excess oxygen atom in a-Ti₄₂C₁₇N₄₁, single cell, lowest-energy site, Ti neighbors at 1.87, 1.99, 2.01 and 2.25 Å
functional: r2SCAN
remark: a learned potential made the glass
Bader atomic charge q(O): -1.24 e
estimated oxygen partial volume v_O: 5.8 Å3
max. host atom displacement (Ti moves most): 0.25 Å

Ge on Si's site near the interface of SiO2 on Si0.75Ge0.25(001) strained to Si, distance to interface 1 = 2.2 Å, in a-SiO₂, O coordination number 4
functional: HSE06
remark: one site in one model; shallow levels aren't counted
stable charge state for EF from EV to EC in Si₀.₇₅Ge₀.₂₅: 0.00 e